Calculated properties

PBEsol predicts that trigonal CsKCd2P2 in P-3m1 has an effective mass of electrons of 0.05 m0.
r2SCAN gives monoclinic MgCd2ZnTe3S in Cm an effective mass of electrons of 0.14 m0.
PBEsol gives hexagonal Lu2O2Se (lutetium oxyselenide) in P6_3/mmc an effective mass of electrons of 0.40 m0.
r2SCAN+D3(BJ) predicts that monoclinic Rb4Au2O in C2/m has an effective mass of electrons of 0.61 m0.
vdW-DF gives K4LiAg3Se4 in I-42m an effective mass of electrons of 0.19 m0.
HSE06+D3(BJ) predicts that monoclinic ZrS3 (zirconium trisulfide) in P2_1/m (remark: doubtful) has an effective mass of electrons of 0.76 m0.
rVV10 predicts that monoclinic ZnPSeS2 in C2/m has an effective mass of electrons of 0.20 m0.
mBEEF predicts that a sheet of HgTeCl in P-1 (3 layers) has an effective mass of electrons of 0.20 m0.
MS0 gives cubic K2SBr6 in Fm-3m an effective mass of electrons of 0.36 m0.
r2SCAN predicts that orthorhombic K4Ag2Au2SeS3 in Imm2 has an effective mass of electrons of 0.29 m0.
GLLB-SC predicts that orthorhombic SrCaSeS3 in Aem2 has an effective mass of electrons of 0.50 m0.
mBEEF gives Al5P2As3 in Imm2 (remark: doubtful) an effective mass of electrons of 0.34 m0.
PBEsol gives monoclinic MgCd3Zn2S6 in Cm an effective mass of electrons of 0.16 m0.
MS-PBEl gives orthorhombic Cu2SiSSe2 in Cmc2_1 an effective mass of electrons of 0.17 m0.
TASK gives a two-dimensional structure of hexagonal PbO (lead(II) oxide) in P6_3mc (4 layers) an effective mass of electrons of 0.59 m0.
r2SCAN gives Cu2HfS3 in C2/m an effective mass of electrons of 0.82 m0.
r2SCAN gives cubic MgBeHg6S8 in F-43m an effective mass of electrons of 0.10 m0.
PBEsol gives ZnAl2SnN4 in Pm an effective mass of electrons of 0.17 m0.
r2SCAN predicts that monoclinic Zr8PdPt7Sn2Ge2Si4 in Cm has an effective mass of electrons of 0.99 m0.
r2SCAN+D3(BJ) predicts that a sheet of Sb2S2Te in R3m (2 layers) has an effective mass of electrons of 0.19 m0.
r2SCAN+rVV10 predicts that orthorhombic Ti3Pt2NiGe3 in Imm2 has an effective mass of electrons of 1.46 m0.
rVV10 predicts that a sheet of Sb2S3 in P21/m (1 layer) has an effective mass of electrons of 0.17 m0.
PBEsol+D3 predicts that beta-sodium disulfide in P6_3/mmc has an effective mass of electrons of 0.51 m0.
PBEsol gives orthorhombic BaBiLiSSe2 in Cmcm (remark: doubtful) an effective mass of electrons of 0.30 m0.
r2SCAN+D3(BJ) gives monoclinic Hg2SeS in P2_1/m an effective mass of electrons of 0.40 m0.
LDA gives a two-dimensional structure of monoclinic ZrTeS4 in P2/m (1 layer) an effective mass of electrons of 0.18 m0.
vdW-DF-cx predicts that a two-dimensional structure of monoclinic MgWO4 (magnesium tungstate) in C2/c (2 layers) has an effective mass of electrons of 2.23 m0.
PBEsol+D3(BJ) gives monoclinic KAlS2 in C2/c an effective mass of electrons of 0.33 m0.
HISS gives a two-dimensional structure of orthorhombic SnO (tin monoxide) in Pca2_1 (1 layer) an effective mass of electrons of 0.65 m0.
HSE06+D3(BJ) predicts that monoclinic HfZr3S8 in P2/m (remark: doubtful) has an effective mass of electrons of 0.65 m0.
r2SCAN+D3(BJ) predicts that monoclinic InAlCl6 in C2 has an effective mass of electrons of 0.90 m0.
HISS predicts that trigonal Ga6P5As in P31m has an effective mass of electrons of 0.19 m0.